Calculations on a substitutional thorium impurity at the Σ5 (310)[001] symmetric tilt grain boundary in face-centered cubic iridium (one Th atom per 0.23 nm² of boundary, pulled along its normal at 0 K with the lateral lattice held, 44-site bicrystal 3.9 Å across at its narrowest with boundaries 14 Å apart, strain counted from the clean bicrystal's length, tension positive) with r²SCAN yield a normal component of stress at 0% extension of -13.0 GPa, a normal component of stress at 3% extension of 3.1 GPa, a normal component of stress at 6% extension of 15.0 GPa, a normal component of stress at 9% extension of 22.3 GPa, a normal component of stress at 12% extension of 23.7 GPa and a normal component of stress at 12.75% extension of 24.1 GPa.
With ωB97X-D3(BJ), we obtain for gaseous Co(CO)(NO)(py)⁻ (doublet, anion of: carbonyl(nitrosyl)(pyridine)cobalt) a center-to-ligand Co-C separation of 1.771 Å, a shortest central atom–ligand distance d(Co–N) of 1.738 Å, a largest Co–N separation between centre and ligand of 1.927 Å, a θ_min(C–Co–N) of 109 degrees, a widest C–Co–N angle of 120 degrees and a N-Co-N bond angle of 131 degrees.
Calculations on an O atom (bonded to 4 Zr at 2.18 to 2.44 Å; 4.6 Å from the defect's centre; 5.4 Å into the amorphous ZrO2 from the other interface) at an O vacancy (charge +1; spin moment 1 μB; 5.6 Å into the amorphous ZrO2 from the interface) in a stack of amorphous ZrO2 on amorphous Al2O3 with HSE06 ΔSCF (remark: atoms' shifts narrowly missed their lab check; one small model of the interface; the mean of any spin-split line; includes a wider rearrangement of the stack) yield an O 1s chemical shift relative to the same atom in the absence of the defect of 0.13 eV.
Calculations on an O atom (neighbours Ga at 1.83 Å (which has 4 O), Zn at 1.93 Å (4 O), Zn at 1.98 Å (4 O); 2.61 Å from the defect) at interstitial H (charge -1; as H on metal; nearest metals Ga at 1.6 Å, Ga at 2.0 Å, Ga at 2.9 Å, In at 3.0 Å and Zn at 3.3 Å) in amorphous In-Ga-Zn oxide (In:Ga:Zn = 1:3:6) with HSE06 on r²SCAN geometries (remark: such values missed their lab check; a learned potential made the glass; usually not the lowest form at this charge) yield a ¹⁷O quadrupolar coupling constant C_Q of 5.84 MHz and an electric field gradient asymmetry parameter of 0.41.